First-principles data

Q: What does an optimally tuned hybrid (PBE-based) give for CdZn3O4 [Pmn21]?
A: The tuned short-range exact-exchange mixing parameter is 25.2 % and the second central moment of the Wannier function used in the tuning procedure is 1.54 Å².

Task: estimate the an optimally tuned hybrid (PBE-based) result for La$_{12}$CuMg$_{5}$Pt$_{5}$TaO$_{36}$ [P$\bar{1}$].
Answer: tuned short-range exact-exchange mixing parameter 21.3 % and second central moment of the Wannier function used in the tuning procedure 4.47 Å²